Simulation summary

| crystal | space group | system | theory | remark | result |
|---|---|---|---|---|---|
| orthorhombic intermetallic MnNi2 | Cmcm | - | r²SCAN with spin–orbit coupling | - | magnetic anisotropy constant K 0.34 MJ/m³; MCA energy 0.024 meV per magnetic atom; μ₀H_a 0.51 T; κ (magnetic hardness) 0.39; theoretical (BH)_max 472 kJ/m³ |
| amorphous Ge7Se62Te31 | - | - | r²SCAN+rVV10 | - | energy of formation ΔEf 0.028 eV per atom |
| monoclinic C12H16N4Na | C2/c | - | HSE06 | - | calculated energy gap 1.1 eV |
| hexagonal vanadium tungsten sulfide V3WS6 | P6322 | - | r2SCAN | - | mean W spin magnetic moment including the spin polarization it induces 0.74 μ_B |
| huntite (CaMg3(CO3)4) | - | at 300 K | r2SCAN | - | intragrain lattice thermal conductivity along a for a grain size of 100 nm 3.5 W/mK; lattice thermal conductivity along the b axis within a single 100 nm grain 3.5 W/mK; lattice thermal conductivity κL of an individual 100 nm crystallite along the c axis 4.2 W/mK |
| rhombohedral barium rhodium oxide BaRhO3 | R-3m | - | HSE06 | - | largest magnitude of the magnetisation integrated over one Rh-centred atomic sphere 0.66 μ_B; largest magnitude of the magnetisation integrated over one O-centred atomic sphere 0.19 μ_B |
| hexagonal zirconium gold indium carbide Zr4AuInC2 | P-6m2 | - | r2SCAN | - | electric field gradient Vzz at Au -30.0 ×10²¹ V/m²; Au quadrupolar asymmetry parameter ηQ 0.00; Au quadrupolar coupling constant CQ (absolute value) 396 MHz; highest zero-field quadrupole resonance frequency of the Au nuclei 198 MHz |
| lapieite (CuNiSbS3) | - | - | r²SCAN with spin–orbit coupling | The undoped crystal's own electrons and holes change the coefficient by 10 μV/K or more up to 10¹⁹ per cm³ at 600 K and up to 10²⁰ at 900 K, and the second set's often at heavier doping and lower temperature too. Those values hang on the gap, and on giving electrons and holes the same relaxation time. r2SCAN usually makes a gap too narrow | Sc (undoped, 900 K) -73 μV/K |